DFT results

At the DFT-r2SCAN level, Ba2Cu(PO4)2 (C2/m) shows an electron effective mass along b of 7.0 m₀ and an electron m* at 3° relative to the a axis of 25 m₀.
At the DFT-r2SCAN level, Y6AgSi2S14 (P1) shows a me* (2° from a*) of 7.3 m₀, an effective electron mass along a direction 13° from [010] of 13 m₀ and an electron m* at 14° relative to the a–b plane normal of 40 m₀.
According to r²SCAN+rVV10, HgCdS2 (P3m1) has an effective mass of electrons in the (001) plane of 0.082 m₀ and a conduction-band effective mass along c of 0.093 m₀.
According to r²SCAN+U, K2SrV3F12 (C2/m) has an electron m* at 14° relative to the a–b plane normal of 6.7 m₀ and an electron effective mass along b of 17 m₀.
According to DFT-r2SCAN, Hg2Zn2O2(SeO4)2·H2O (Pbcm) has an electron effective mass along b of 0.33 m₀, an electron m* (∥ a) of 0.35 m₀ and a conduction-band effective mass along c of 0.49 m₀.
At the DFT-r2SCAN level, Rb4NpPu3O12 (Immm) shows a conduction-band effective mass along c of 3.2 m₀ and an electron m* (∥ a) of 5.8 m₀.
At the r²SCAN+rVV10 level, NaTlBr4 (Cmcm) shows a conduction-band effective mass along c of 0.41 m₀, an electron m* (∥ a) of 0.63 m₀ and an electron effective mass along b of 0.87 m₀.
According to DFT-r2SCAN, Li2ZrSn3S6 (C2/m) has a conduction-band effective mass along the [101] axis of 0.55 m₀, an electron effective mass along b of 1.1 m₀ and a conduction-band effective mass along the [10−1] axis of 1.1 m₀.
According to DFT-r2SCAN, BaLu2O4 (Pnma) has an electron effective mass along b of 0.34 m₀, a conduction-band effective mass along c of 0.89 m₀ and an electron m* (∥ a) of 1.1 m₀.
At the r²SCAN+rVV10 level, Rb3Ca2I2Cl5 (I4/mmm) shows an effective mass of electrons in the (001) plane of 0.38 m₀ and a conduction-band effective mass along c of 0.41 m₀.
At the DFT-r2SCAN level, kurgantaite (SrCaB5O9Cl·H2O) shows an electron effective mass me* at 11° to [1−10] of 0.49 m₀, an electron effective mass me* at 18° to [110] of 0.56 m₀ and an electron m* at 15° relative to the a–b plane normal of 0.65 m₀.
At the r²SCAN+rVV10 level, CsGdTe2 (R-3m) shows an effective mass of electrons in the (001) plane of 0.50 m₀ and a conduction-band effective mass along c of 0.70 m₀.
At the r²SCAN+rVV10 level, FrCaBiCl6 (P312) shows an effective mass of electrons in the (001) plane of 1.5 m₀ and a conduction-band effective mass along c of 1.4 m₀.
At the DFT-r2SCAN level, TlSmMo2O8 (P4/nnc) shows an effective mass of electrons in the (001) plane of 1.5 m₀ and a conduction-band effective mass along c of 1.6 m₀.
At the DFT-r2SCAN level, Sr2ZnCoO2S2 (P3m1) shows an effective mass of electrons in the (001) plane of 4.4 m₀.
According to r²SCAN+U, Tutton salt Tl2Ni(SO4)2·6H2O has an electron effective mass me* at 8° to [10−1] of 5.1 m₀, an electron effective mass along b of 6.0 m₀ and a me* (21° from a*) of 15 m₀.